Calculated properties

Task: estimate the PBEsol on r2SCAN geometries result for Sn on Ta's site in Ta2N (P-31m) (rich limits set by the pure elements or spontaneous vacancies, ignoring other compounds) (remark: not checked against measurements).
Answer: E_sol(Sn), Ta-rich, μ_Sn = E_bulk(Sn) 3.59 eV and E_sol(Sn), N-rich, μ_Sn = E_bulk(Sn) 2.01 eV

Q: What does r2SCAN+rVV10 give for the reaction N-H* + Ti(NMe2)4 → N-Ti(NMe2)3* + HNMe2 (Ti(NMe2)4 = tetrakis(dimethylamido)titanium) on amorphous Si3N4 film surface with NH2 and NH site densities of 4.3 and 4.3 nm⁻², respectively (lateral cell area: 1.16 nm²) (remark: one patch of a glass that a learned potential made; the slab has a lower form)?
A: The q_Bader of the reacting H atom at the transition state is 0.48 e and the q_Bader of the reacting Ti atom at the transition state is 2.08 e.